DFT results

compound  system  functional  remark  quadrupole coupling C_Q of ²H [MHz]  field-gradient asymmetry η
amorphous InGaZnO4 (cooled at 270 K/ps)  H atom (neighbours Ga at 1.68 Å (which has 4 O), Zn at 1.97 Å (3 O); nearest O at 2.50 and 2.67 Å) at an O vacancy holding one H (charge -1; as H on metal; the missing O was bonded to 1 In, 1 Ga and 2 Zn; nearest metals Ga at 1.9 Å, In at 2.2 Å, Zn at 2.2 Å, Zn at 2.7 Å and Zn at 3.6 Å)  HSE06 on r2SCAN geometries  such values missed their lab check, which had only other elements; a learned potential made the glass; it may ionize in a larger cell; metals trap two of the electrons, and in HSE06 such forms are almost never as stable as charge +1  0.052  0.15